| compound | symmetry | system | method | result | experiment |
|---|---|---|---|---|---|
| PtIrGeSi | No. 31 | - | DFT (PBE) | ρ 12.99 g/cc; mean nearest-neighbor separation 2.456 angstrom; unit-cell edge length a 3.636 angstrom; unit cell dimension b 5.562 angstrom; cell parameter along the c axis 6.168 angstrom; mean distance d_avg of the 10 nearest atoms from the Ir site 2.708 angstrom | - |
| La3ScAg4 | No. 229 | - | DFT (PBE) | ρ 7.071 g/cc; mean nearest-neighbor separation 3.241 angstrom; unit-cell edge length a 7.486 angstrom; mean distance d_avg of the 8 nearest atoms from the La site 3.241 angstrom | - |
| IrNiGeSi | No. 6 | - | DFT (PBEsol) | ρ 10.61 g/cc; mean nearest-neighbor separation 2.368 angstrom; unit-cell edge length a 5.277 angstrom; unit cell dimension b 3.508 angstrom; cell parameter along the c axis 5.945 angstrom; β angle of the conventional unit cell 90.90 deg | - |
| HfRuTi2O8 | No. 89 | - | DFT (PBE) | ρ 6.920 g/cc; mean nearest-neighbor separation 1.965 angstrom; unit-cell edge length a 4.959 angstrom; cell parameter along the c axis 4.912 angstrom; mean distance d_avg of the 8 nearest atoms from the Ru site 2.135 angstrom | - |
| SnTe | P63/mmc | started as NiAs type | r2SCAN meta-GGA | ρ 6.203 g/cc; mean nearest-neighbor separation 3.213 angstrom; unit-cell edge length a 4.399 angstrom; cell parameter along the c axis 7.869 angstrom; shortest distance between tin and a neighbouring atom 3.213 angstrom | SnTe (Fm-3m): density = 6.48 g/cm³ |
| Cd3SSe2 | No. 71 | - | DFT (PBEsol) | ρ 6.820 g/cc; mean nearest-neighbor separation 2.741 angstrom; unit-cell edge length a 3.906 angstrom; unit cell dimension b 5.566 angstrom; cell parameter along the c axis 11.81 angstrom; mean distance d_avg of the 6 nearest atoms from the Cd site 2.777 angstrom | - |
| CuMgHBr2 | No. 10 | - | DFT (PBEsol) | ρ 4.261 g/cc; mean nearest-neighbor separation 2.249 angstrom; unit-cell edge length a 3.668 angstrom; unit cell dimension b 3.698 angstrom; cell parameter along the c axis 7.269 angstrom; β angle of the conventional unit cell 100.6 deg | - |
| cubic PbHfO3 | No. 221 | - | DFT (PBE) | ρ 9.941 g/cc; mean nearest-neighbor separation 2.257 angstrom; unit-cell edge length a 4.169 angstrom; mean distance d_avg of the 6 nearest atoms from the Hf site 2.084 angstrom | - |